TM run on HgInPb [C2/m] finished: electronic DOS in a window of about ±0.2 eV centered on the Fermi energy = 0.453 states/eV per atom
DFT (LDA) run on Na2TiFCl4 [P4/mmm] finished: electronic DOS in a window of about ±0.2 eV centered on the Fermi energy = 0.562 states/eV per atom, DOS spin polarization near EF = 100 %, maximum site-projected spin moment = 0.906 Bohr magnetons
AM05 run on Lu5CSe4 [I4], constrained to the La5CSe4 lattice finished: electronic DOS in a window of about ±0.2 eV centered on the Fermi energy = 0.665 states/eV per atom
DFT-PBEsol run on L12 TiPd3 [Pm-3m], (111) biaxial strain, ε = -2% finished: electronic DOS in a window of about ±0.2 eV centered on the Fermi energy = 0.521 states/eV per atom, mean carrier speed at the Fermi energy = 2.200 10⁵ m/s, strain-induced change in total energy = 16.74 meV/atom, mean in-plane stress (negative in compression) = -9.571 GPa
BEEF-vdW run on MnV2Te4 [Cm] finished: electronic DOS in a window of about ±0.2 eV centered on the Fermi energy = 0.823 states/eV per atom, DOS spin polarization near EF = -5.79 %, maximum site-projected spin moment = 3.245 Bohr magnetons
SG4 run on InAlPSb [P21/m], (001) biaxial strain, ε = +2% finished: electronic DOS in a window of about ±0.2 eV centered on the Fermi energy = 0.341 states/eV per atom
hybrid DFT (HSE06) run on Ru3Si2B2 [Cmmm] finished: electronic DOS in a window of about ±0.2 eV centered on the Fermi energy = 0.175 states/eV per atom
mBEEF run on CrNbF6 [P4/mmm], ferromagnetic finished: electronic DOS in a window of about ±0.2 eV centered on the Fermi energy = 0.337 states/eV per atom, DOS spin polarization near EF = -34.06 %, maximum site-projected spin moment = 3.164 Bohr magnetons
DFT (r2SCAN) run on Hf2Zr2N3 [R3m], +1.6% [0001] uniaxial strain finished: electronic DOS in a window of about ±0.2 eV centered on the Fermi energy = 0.627 states/eV per atom, strain-induced change in total energy = 3.522 meV/atom, applied uniaxial stress (σ > 0 for tension) = 5.343 GPa
DFT-PBEsol run on Sn3Si6C [Imm2], (001) biaxial strain, ε = -0.5% (remark: doubtful: the k-mesh, or the interpolation on it, may be too coarse) finished: electronic DOS in a window of about ±0.2 eV centered on the Fermi energy = 0.139 states/eV per atom
DFT (r2SCAN) run on MnFe3Co3 [Fmm2], +2.4% [010] uniaxial strain finished: electronic DOS in a window of about ±0.2 eV centered on the Fermi energy = 0.551 states/eV per atom, DOS spin polarization near EF = -45.46 %, maximum site-projected spin moment = 3.385 Bohr magnetons, strain-induced change in total energy = 5.334 meV/atom, applied uniaxial stress (σ > 0 for tension) = 5.883 GPa
PBEsol+SOC run on CaMgMnGa2 [P4/mmm] finished: electronic DOS in a window of about ±0.2 eV centered on the Fermi energy = 0.469 states/eV per atom, maximum site-projected spin moment = 0.773 Bohr magnetons, largest absolute orbital contribution to an atom's magnetic moment = 0.006 Bohr magnetons
DFT-PBEsol run on W2Mo2Ni [P1], (001) biaxial strain, ε = -1.5% (remark: doubtful: it relaxed to a cell whose proportions differ from the given one's by over 8%) finished: electronic DOS in a window of about ±0.2 eV centered on the Fermi energy = 1.062 states/eV per atom, strain-induced change in total energy = 6.210 meV/atom, mean in-plane stress (negative in compression) = -4.215 GPa
DFT-PBEsol run on Cu5Ag4 [I4/m] finished: electronic DOS in a window of about ±0.2 eV centered on the Fermi energy = 0.319 states/eV per atom
WC run on YFeGa [P4/nmm] finished: electronic DOS in a window of about ±0.2 eV centered on the Fermi energy = 0.734 states/eV per atom
AM05 run on 211 MAX phase Nb2AlC, under uniaxial strain of +3.6% in the [11-20] direction, other dimensions fixed finished: electronic DOS in a window of about ±0.2 eV centered on the Fermi energy = 0.419 states/eV per atom
optB88-vdW run on AuPd3 [Cmmm], at 4.5 gigapascals finished: electronic DOS in a window of about ±0.2 eV centered on the Fermi energy = 1.487 states/eV per atom, mean carrier speed at the Fermi energy = 2.646 10⁵ m/s
DFT (r2SCAN) run on Ti2WPt3 [P3m1], at 12 GPa (remark: doubtful: the average over energy may be far from the value at the Fermi level itself, and can even change the other way) finished: electronic DOS in a window of about ±0.2 eV centered on the Fermi energy = 0.707 states/eV per atom
LAK run on ordered Mg0.25Cd0.75 [Pmmn], constrained to the MgAg3 lattice finished: electronic DOS in a window of about ±0.2 eV centered on the Fermi energy = 0.172 states/eV per atom
DFT (r2SCAN) run on HfNiGeSi [P4/nmm] finished: electronic DOS in a window of about ±0.2 eV centered on the Fermi energy = 0.505 states/eV per atom
r²SCAN+D3(BJ) run on SbGaSeTe2 [R3m], at 4 GPa finished: electronic DOS in a window of about ±0.2 eV centered on the Fermi energy = 0.148 states/eV per atom
LAK run on ordered Ta0.1Nb0.9 [P4/mmm] (remark: doubtful: the k-mesh, or the interpolation on it, may be too coarse) finished: electronic DOS in a window of about ±0.2 eV centered on the Fermi energy = 1.466 states/eV per atom
DFT (r2SCAN) run on MoFeCo4Al2 [R-3m] finished: electronic DOS in a window of about ±0.2 eV centered on the Fermi energy = 0.319 states/eV per atom, maximum site-projected spin moment = 3.001 Bohr magnetons
MS-PBEl run on Hf2TiNiSi4 [Pmm2] finished: electronic DOS in a window of about ±0.2 eV centered on the Fermi energy = 0.432 states/eV per atom